Task: estimate the TM result for HfRuCuSi2 in I-4m2 (+0.75% (001) biaxial strain).
Answer: calculated energy gap 0.00 eV

Task: estimate the SevenNet-l3i5 (machine-learned potential) result for Ti2GeN in P63/mmc (remark: without LO-TO splitting).
Answer: highest optical phonon frequency at Γ 530 cm⁻¹

Task: estimate the GGA-PBEsol result for ordered AlP0.5As0.5 in R3m.
Answer: CBM effective mass 0.31 m_0

Task: estimate the GGA-PBEsol result for Y2ScSi6 in P6/mmm.
Answer: ΔH_f -0.55 eV atom⁻¹

Q: What does vdW-DF-cx give for NbMnRuIr in F-43m?
A: The electronic density of states near the Fermi level (within about 0.2 eV) is 0.371 states/eV per atom, the avg. Fermi velocity v_F is 4.094 10⁵ m/s, the spin polarization ratio near the Fermi energy is 24.37 % and the maximum local spin moment is 3.796 μ_B.

Q: What does LDA give for MgAl2S4 in P-42m?
A: The lowest zone-centre optic mode frequency (negative when imaginary) is 126.1 cm⁻¹.

Task: estimate the optB88-vdW result for Li4Sr3SnPbN6 in Cm (remark: doubtful).
Answer: harmonic average of the effective mass of holes over crystal directions 0.593 m_0

Task: estimate the LDA result for Zr2PdSi2 in Immm.
Answer: electronic density of states near the Fermi level (within about 0.2 eV) 0.626 states/eV per atom

Task: estimate the HISS result for SrSb2HfO6 in R3 (remark: doubtful).
Answer: CBM effective mass 0.75 m_0

Q: What does HSE give for ordered LiSn0.5Ge0.5S2 in I-42m?
A: The atomic volume is 20.3 Å3/atom.

Task: estimate the GGA-PBEsol result for ordered CsLiS0.5Se0.5 in P4mm (remark: doubtful).
Answer: CBM effective mass 0.62 m_0

Task: estimate the MVS result for Be2Zn3S4Se in I-4m2.
Answer: calculated energy gap 3.61 eV